H transfer to the surface (SiH2I2* → SiHI2* + H*) on the Si-terminated (112) slab of tetragonal WSi2 with a preadsorbed Br layer of 6.4 atoms nm⁻², A = 1.24 nm² / optB88-vdW//rev-vdW-DF2 (remark: the same calculation in rev-vdW-DF2 missed its lab check on clean surfaces' barriers; the layer has a lower arrangement that the search missed; the surface itself rearranges; the layer rearranges into a higher form than its reference, and a lower one may exist) / apparent activation barrier, referenced to the gas-phase reactant 1.23 eV
reaction Rh(Me-amd)(CO)2* → Rh(Me-amd)(CO)* + CO* on Rh(111) precovered with 6.4 CH3 per nm², 1.57 nm² cell, Me-amd: N,N'-dimethylacetamidinate / r2SCAN+rVV10//rev-vdW-DF2 (remark: the same calculation in rev-vdW-DF2 missed its lab check on clean surfaces' barriers; the saddle has no imaginary mode on a rigid slab; any barrier to entering the layer is left out; the slab's lower magnetic state isn't used) / apparent activation barrier, referenced to the gas-phase reactant -2.80 eV
the reaction Ir(C2H4)2(Cp)* → Ir(cyclo[CCHCHCHCH])(C2H4)2* + H* on Ir(211) precovered with 7.7 NH per nm², 1.82 nm² cell / rev-vdW-DF2 (remark: this method missed its lab check on clean surfaces' barriers; any barrier to entering the layer is left out) / apparent activation barrier, referenced to the gas-phase reactant -0.32 eV
HCHO* → HCO* + H* on Ru(0001) with 1.9 chd per nm², 1.59 nm² cell, chd: 1,3-cyclohexadiene / RPBE//rev-vdW-DF2 (remark: any barrier to entering the layer is left out) / apparent activation barrier, referenced to the gas-phase reactant -0.46 eV